DFT results

r²SCAN predicts that orthorhombic YAg2 (Imma, no. 74) has a worst-axis ρ0λ of 20.4 ×10⁻¹⁶ Ω m².

r²SCAN predicts that orthorhombic LaAgZn (Imm2, no. 44) has a worst-axis ρ0λ of 27.3 ×10⁻¹⁶ Ω m².

r²SCAN predicts that V3CoIr6 (P21/m) has a worst-axis ρ0λ of 23.5 ×10⁻¹⁶ Ω m² and a transport spin polarisation of -10 %.

r²SCAN gives orthorhombic Sc8Fe2In (Imm2, no. 44) a worst-axis ρ0λ of 97.7 ×10⁻¹⁶ Ω m².

r²SCAN gives Pd3Pt2Au (P4/mmm) a worst-axis ρ0λ of 9.54 ×10⁻¹⁶ Ω m² and a transport spin polarisation of 7 %.

r²SCAN gives hexagonal LaTiB4 (P6/mmm, no. 191) a worst-axis ρ0λ of 25.0 ×10⁻¹⁶ Ω m².

r²SCAN gives tetragonal CaCo2B2 (I4/mmm, no. 139) a worst-axis ρ0λ of 66.0 ×10⁻¹⁶ Ω m².

r2SCAN+rVV10 predicts that tetragonal ordered Ca4Sb2.5As0.5 (I-4, no. 82) has a worst-axis ρ0λ of 42.1 ×10⁻¹⁶ Ω m².

r²SCAN predicts that hexagonal LuRhSn (P-62m, no. 189) has a worst-axis ρ0λ of 21.8 ×10⁻¹⁶ Ω m².

r²SCAN gives tetragonal V2Rh9Al (P4/mmm, no. 123) a worst-axis ρ0λ of 15.7 ×10⁻¹⁶ Ω m².

r²SCAN predicts that tetragonal NiPdZn2 (P4/mmm, no. 123) has a worst-axis ρ0λ of 12.3 ×10⁻¹⁶ Ω m².

r²SCAN predicts that orthorhombic La3Au (Pnma, no. 62) has a worst-axis ρ0λ of 40.1 ×10⁻¹⁶ Ω m² and a transport spin polarisation of 15 %.

r²SCAN predicts that tetragonal BaZn2Ga2 (P4/nmm, no. 129) has a worst-axis ρ0λ of 19.9 ×10⁻¹⁶ Ω m².

r²SCAN gives ScZrSn (P4/nmm) a worst-axis ρ0λ of 79.8 ×10⁻¹⁶ Ω m².

r²SCAN gives orthorhombic Pd8CuTe2 (Immm, no. 71) a worst-axis ρ0λ of 24.6 ×10⁻¹⁶ Ω m².

r²SCAN gives rhombohedral Li8Hg2In (R-3m, no. 166) a worst-axis ρ0λ of 14.6 ×10⁻¹⁶ Ω m².